Simulation summary

[optB88-vdW//r2SCAN+rVV10] OH-terminated amorphous HfO2 (6.7 OH nm⁻²), reaction Hf(NO3)4 → Hf(NO3)3* + NO3* at a full inhibitor layer of acetic acid (bound by AcOH + OH* → C2H3O2* + H2O; 6.7 per nm²), less one molecule per cell,, slab cell with a surface area of 1.19 nm² (remark: not checked against measurements; an unconfirmed saddle; one patch of a glass that a learned potential made): transition-state energy relative to the separated reactants = 0.17 eV, ΔE‡ (from the adsorbed state) = 1.80 eV, ΔETS, inhibited minus uninhibited surface, each at its best site = 2.27 eV
[transition-state theory on r2SCAN+rVV10] bare (111) face of copper, bis(ethylcyclopentadienyl)ruthenium adsorbed on a full inhibitor layer of butanoic acid (bound by nPrCOOH → C4H7O2* + ½ H2; 6.1 per nm²), less one molecule per cell,, slab cell with a surface area of 1.48 nm² (remark: not checked against measurements; the inhibitors move aside, over an unknown barrier; with estimated vibrations): common logarithm of k_des in s⁻¹ for the molecularly adsorbed species leaving intact at 150 °C = 12.0
[transition-state theory on r2SCAN+rVV10] clean TiN (100) facet, reaction Mo(cht)(CO)3 → C10H7MoO3* + H* (by C-H scission, on the surface's metal atoms; Mo(cht)(CO)3 = tricarbonyl(cycloheptatriene)molybdenum) at a full inhibitor layer of 3-hexyne (bound by hexyne → C6H9* + ½ H2; 2.8 per nm²), in-plane cell area 1.78 nm², pressure of the gas 10 Pa (remark: not checked against measurements; with estimated vibrations): Arrhenius activation energy of the surface reaction starting from the adsorbed state at 250 °C = 2.43 eV, log10 of the first-order pre-exponential factor for reaction of the adsorbed species in s⁻¹ at 250 °C = 10.8, log10 of the rate constant from the adsorbed state in s⁻¹ at 250 °C = -12.6, base-10 logarithm of the reactive sticking coefficient, 250 °C = -25.1
[transition-state theory on r2SCAN+rVV10] bare (110) face of tungsten, tetrakis(dimethylamido)hafnium adsorbed on a full inhibitor layer of (3-aminopropyl)triethoxysilane (bound by APTES → SiC7H18NO2* + C2H5O*; 1.3 per nm²), less one molecule per cell,, in-plane cell area 1.48 nm², pressure of the gas 10 Pa (remark: not checked against measurements; the inhibitors move aside, over an unknown barrier; with estimated vibrations): lg θeq for molecular adsorption at 250 °C, with no reactions considered = 0.0
[optB88-vdW//r2SCAN+rVV10] α-cristobalite SiO2(101) surface with a single-silanol density of 4.9 nm⁻², reaction O-[C3H9Si]* + MoCl5 → O-MoCl4* + [C3H9Si]Cl at a full inhibitor layer of (dimethylamino)trimethylsilane (bound by SiMe3(NMe2) + H* → SiC3H9* + C2H7N; 2.5 per nm²), less one molecule per cell,, slab cell with a surface area of 1.63 nm² (remark: not checked against measurements; an unconfirmed saddle): transition-state energy relative to the separated reactants = 1.76 eV, ΔE‡ (from the adsorbed state) = 2.73 eV
[optB88-vdW//r2SCAN+rVV10] (2×2) oxygen-covered Ru(0001) surface (¼ ML in threefold hcp sites), reaction Ru(tmm)(CO)3 → C7H5O3Ru* + H* (by C-H scission, on the surface's metal atoms; Ru(tmm)(CO)3 = tricarbonyl(trimethylenemethane)ruthenium) at a full inhibitor layer of aniline (bound by aniline → C6H6N* + ½ H2; 4.0 per nm²), slab cell with a surface area of 1.76 nm² (remark: not checked against measurements; includes a rearrangement of the surface; the inhibitors move aside, over an unknown barrier): energy of the adsorbed products relative to the separated reactants = 1.33 eV